When NiV5S8 in F-43m is calculated with hybrid DFT (HSE06), the calculated minimum direct band gap is 1.12 eV.